InTiO in P1 by r²SCAN → formation energy from the elements -1.81 eV per atom
Ni11IrTa6Te12 in Cm by r2SCAN+rVV10 → crystal density 9.56 g/cm^3, energy above the lowest-energy combination of other phases 23 meV per atom, atomization energy per atom 5.11 eV per atom, DOS(EF) 0.49 per eV per atom
Hf5Ti2B2 in P-6m2 by r²SCAN → crystal density 10.87 g/cm^3, energy above the lowest-energy combination of other phases 68 meV per atom, atomization energy per atom 6.28 eV per atom, DOS(EF) 0.56 per eV per atom
Mn3RuSi4 in R3 by r²SCAN → cell volume per atom 12.3 Å³ per atom